Calculated properties

[r²SCAN] NaH2BCO5 (P-1): r2SCAN high-frequency relative permittivity = 2.29
[GGA-PBE] Rh7Sm2 (R-3m) (remark: 4f moments left out): magnetic moment per atom = 0.0 μB/atom
[r2SCAN+rVV10] TiGeSi (Cmcm): V/N = 15 Å^3/atom
[r2SCAN+rVV10] BiMnBaH (R-3m): V/N = 28 Å^3/atom
[r2SCAN+rVV10] Ca2BeSb2 (Ibam): D_calc = 4.22 g/cm^3, decomposition energy ΔE_d (compound minus competing phases) = -8 meV/atom, cohesive energy = 3.66 eV per atom
[a study of an altermagnet's splitting in HSE06 (with r2SCAN+U's k-mesh correction)] FeClF2 (I41/amd): mean AM spin splitting at the HSE06 level = 0.026 eV
[HSE06] TaBiRa2O6 (P4/mmm): calculated smallest direct gap = 2.44 eV, D_calc = 9.52 g/cm^3
[HSE06] Bi2Ba6AsN (Fm-3m): calculated smallest direct gap = 0.80 eV
[r2SCAN+rVV10] CdEuBr4 (P2/m): formation energy per atom = -1.6 eV per atom
[r2SCAN, harmonic] RuBaKH7 (P-421m): r2SCAN frequency of the lowest optical mode at Γ (negative values denote imaginary frequencies) = 59 cm⁻¹, frequency of the top phonon branch at Γ at the r2SCAN level, ignoring LO-TO splitting = 2094 cm⁻¹, ω_min at cell-doubling q-points (r2SCAN, negative if imaginary) = 23 cm⁻¹, largest-magnitude imaginary frequency in the r2SCAN phonon spectrum (shown as negative, 0 if none) = 0 cm⁻¹, upper limit of the r2SCAN phonon spectrum = 2096 cm⁻¹, ⟨ω_ph⟩ (r2SCAN) = 759 cm⁻¹
[r²SCAN] VUCsO6 (P21/c): magnetic moment per atom = 0.0 μB/atom
[GGA-PBE] TiTl2Cl6 (Fm-3m): formation energy per atom = -1.4 eV per atom; vs experiment: formation enthalpy = -1330 kJ/mol
[HSE06] CoMnF6 (R-3): maximum local magnetic moment = 2.65 μB, magnetization = 0.69 T, energy gain of the FM state over the most stable alternative spin configuration = 19 meV per magnetic atom
[HSE06] AuNaF6 (R-3): magnetic moment per atom = 0.0 μB/atom
[r2SCAN+rVV10] Ta2CaNa2O7 (I4/mmm): compression modulus = 129 GPa
[r²SCAN] PdHgF4 (P21/c): D_calc = 7.61 g/cm^3, decomposition energy ΔE_d (compound minus competing phases) = 13 meV/atom, cohesive energy = 2.85 eV per atom